| crystal | symmetry | system | method | remark | result |
|---|---|---|---|---|---|
| monoclinic HfO2 | P21/c | Ba on Hf's site next to Ta on Hf's site, net spin 1 μB at charge 0 and 0 μB at charge -1, in a metastable form at charge -1 | DD-r²SCAN | one charge is never the lowest (negative U) | configuration-coordinate difference ΔQ between the q = 0 and q = -1 equilibrium geometries 4.99 amu^½ Å; largest atom displacement on changing charge state, 0/-1 0.31 Å |
| 4H-SiC | P63mc | C on Si's site next to F on C's site, on the hexagonal site of Si and the quasi-cubic site of C, net spin 0 μB at charge +3 and 1 μB at charge +2, in a metastable form at charge +3 | DD-r²SCAN | - | configuration-coordinate difference ΔQ between the q = +3 and q = +2 equilibrium geometries 0.64 amu^½ Å; largest atom displacement on changing charge state, +3/+2 0.06 Å |